DFT results

compound, case, theory, remark, result
reactant complex of the gas-phase abstraction Sn(N(CH3)2)4 + OH → Sn(CH3NCH2)(N(CH3)2)3 + H2O, S = 1/2, r²SCAN-D4//ωB97X-D3(BJ), not checked against measurements, relative enthalpy at 298 K (vs. separated reactants) -191.0 kJ mol⁻¹
4H-silicon carbide, "C self-interstitial complexed with Sc replacing Si (C_i–Sc_Si), quasi-cubic (k) Si site, total magnetic moment 1 μB for q = 0 and 0 μB for q = -1, metastable configuration for q = -1", r2SCAN, such values missed their lab check, PL band width W(0 K) for hole capture by the -1 state 0.44 eV